First-principles data

Si substituting for Al at the coincidence interface of NiAl(110) with two sheets of graphene, one solute atom per 1.04 nm², matched at 9:20 surface cells, rotated by 30°, graphene strained by 0.8% and -1.2% by rev-vdW-DF2 (remark: not checked against measurements; an idealized interface, with no sites tried inside the graphene) => energy of the solute at its most stable segregation site minus that on a substitutional site in bulk NiAl -0.27 eV
Co substituting for Al at the Σ3 (111)[11̄0] symmetric tilt grain boundary in NiAl with the CsCl structure, Γ = 1/0.57 atoms/nm² by DFT (r2SCAN) (remark: not checked against measurements) => energy of the solute at its most stable segregation site minus that on a substitutional site in bulk NiAl -0.07 eV
Al on the Ni site at the coincidence interface between NiAl(110) and O-terminated α-quartz SiO₂(0001), one antisite atom per 1.74 nm², 15:8 coincidence of surface cells, 30° rotation, SiO₂ strained by 2.9% and 0.8% by DFT (r2SCAN) (remark: not checked against measurements; an idealized interface, with no sites tried inside the SiO2; the partner has distorted) => energy of the solute at its most stable segregation site minus that on a substitutional site in bulk NiAl -2.65 eV
Cl substituting for Al at the coincidence interface of NiAl(110) with bcc Ta(110), substituting on the most compressed Al site, one solute atom per 0.70 nm², matched at 2:3 surface cells, rotated by 0°, Ta strained by 0.1% and 0.1% by DFT (r2SCAN) (remark: not checked against measurements; an idealized interface, with no sites tried inside the Ta) => energy change on moving the solute from a substitutional site in bulk NiAl to the segregation site -0.10 eV
Al in place of Ni at the NiAl(110) / 3C-SiC(111) (Si-terminated) coincidence interface, one antisite atom per 1.16 nm², 10:14 coincidence of surface cells, 10.9° rotation, SiC strained by 1.4% and -0.6% by RPBE (remark: not checked against measurements; an idealized interface, with no sites tried inside the SiC) => energy of the solute at its most stable segregation site minus that on a substitutional site in bulk NiAl -0.65 eV
P replacing Ni at the coincidence heterointerface of NiAl(110) and the Ta-terminated (0001) face of WC-prototype TaN, substitution at the most compressed Ni site, coverage one solute per 1.51 nm², 13 and 20 surface cells matched, relative rotation 16.1°, TaN strained 1.5% and -0.6% by DFT (r2SCAN) (remark: not checked against measurements; an idealized interface, with no sites tried inside the TaN) => energy change on moving the solute from a substitutional site in bulk NiAl to the segregation site 0.03 eV